Ni-terminated δ-Ni₂Si(100) with C substituted for one Si atom 0.6 Å below the surface, b < a < c setting; RPBE on rescaled rev-vdW-DF2 geometries (remark: the same calculation in rev-vdW-DF2 missed its lab check on pure metals); solute segregation energy (zero at the corresponding site 3.5 Å deep, negative where this site is more stable) -0.54 eV
Ge (No. 227), Ga on Ge's site at the extrinsic stacking fault on (111), net charge -1 e; HSE06 on r²SCAN geometries (VASP) (remark: not checked against measurements); E_seg at the site nearest the fault plane, negative for binding 0.018 eV; E_seg at the most stable site near the fault, negative for binding 0.009 eV
Ir (No. 225), Au on Ir's site at the coherent twin boundary on (111); PBEsol on r²SCAN geometries (remark: not checked against measurements); E_seg at the site nearest the fault plane, negative for binding -0.105 eV
substitutional P at the Ni site 1.4 Å below the Al-terminated NiAl(100) surface; RPBE on rescaled rev-vdW-DF2 geometries (remark: the same calculation in rev-vdW-DF2 missed its lab check on pure metals; metastable, as the impurity lies over 1 eV lower away from the site); solute segregation energy (zero at the corresponding site 4.3 Å deep, negative where this site is more stable) -0.52 eV
TaSi2 (P6222), Cu on Ta's site at the stacking fault on (0001), with a shift of 1/6[2-1-10]; PBEsol on r²SCAN geometries (remark: not checked against measurements; a lower structure may be missing); E_seg at the site nearest the fault plane, negative for binding 0.313 eV; E_seg at the most stable site near the fault, negative for binding -0.100 eV
SiC (No. 186), Sc on Si's site at the single Shockley stacking fault (4,2) on (0001), 6H, Zhdanov sequence towards the Si face, q = -1; HSE06 on r²SCAN geometries (remark: not checked against measurements); dopant segregation energy at the site closest to the fault plane, taken from the side of the polar fault with the lower dopant energy, negative values meaning segregation is favored 0.159 eV; minimum segregation energy over sites near the planar fault, for the side of the polar fault on which the defect has the lower energy, negative if bound to the fault -0.066 eV
InN (P63mc), S on N's site at the I1 stacking fault on (0001), charge +1; r²SCAN (remark: not checked against measurements); dopant segregation energy at the site closest to the fault plane, taken from the side of the polar fault with the lower dopant energy, negative values meaning segregation is favored 0.014 eV; minimum segregation energy over sites near the planar fault, for the side of the polar fault on which the defect has the lower energy, negative if bound to the fault -0.029 eV
Ru (No. 194), S on Ru's site at the coherent twin boundary on (10-11); PBEsol on r²SCAN geometries (remark: not checked against measurements; a lower structure may be missing); E_seg at the tighter in-plane site of the fault, negative for binding -1.099 eV
Ta (Im-3m), Al on Ta's site at the top of the slip by 1/2[1-11] on (110); r²SCAN (remark: not checked against measurements); E_seg at the site nearest the fault plane, negative for binding -0.106 eV; Δγ per 1% of sites (dilute random solution estimate) -1.3 mJ/m²
RuAl (No. 221), Ta on Al's site at the antiphase boundary on (110), shift vector 1/2[1-11], laterally offset from the ideal fault structure; RPBE on r²SCAN geometries (remark: not checked against measurements); E_seg at the site nearest the fault plane, negative for binding 0.228 eV; E_seg at the most stable site near the fault, negative for binding 0.004 eV
Al₃Sc (No. 221), Ta on Sc's site at the coherent twin boundary on (111), mirror-related twin domains; r²SCAN (VASP) (remark: not checked against measurements; the reference site may not be converged); E_seg at the site nearest the fault plane, negative for binding 0.100 eV; E_seg at the most stable site near the fault, negative for binding 0.015 eV; change in the fault energy per 1% of sites (of the Sc sites, estimated for a dilute random solution) 1.4 mJ/m²
BN (No. 216), Al on B's site at the intrinsic stacking fault on (111), net charge 0 e; r²SCAN (remark: not checked against measurements); E_seg at the site nearest the fault plane, negative for binding -0.324 eV; Δγ per 1% of sites (dilute random solution estimate) -11.5 mJ/m²
Al (No. 225), Os on Al's site at the top of the slip by 1/6[11-2] on (111); PBEsol on r²SCAN geometries (remark: not checked against measurements); E_seg at the site nearest the fault plane, negative for binding 0.153 eV; E_seg at the most stable site near the fault, negative for binding -0.057 eV
GaAs (F-43m), Mn on Ga's site at the intrinsic stacking fault on (111), charge -1; HSE06 on r²SCAN geometries (VASP) (remark: not checked against measurements; uncertain by about 0.005 eV from the potential step across the fault); dopant segregation energy at the site closest to the fault plane, taken from the side of the polar fault with the lower dopant energy, negative values meaning segregation is favored -0.032 eV
CdSe (No. 186), Be on Cd's site at the I2 stacking fault on (0001), net charge 0 e; r²SCAN (VASP) (remark: not checked against measurements); E_seg at the site nearest the fault plane, negative for binding -0.009 eV; E_seg at the most stable site near the fault, negative for binding -0.019 eV; change in the fault energy per 1% of sites (of the Cd sites, estimated for a dilute random solution) -0.3 mJ/m²
Au (No. 225), Al on Au's site at the top of the slip by 1/6[11-2] on (111); PBEsol on r²SCAN geometries (remark: not checked against measurements); E_seg at the site nearest the fault plane, negative for binding -0.027 eV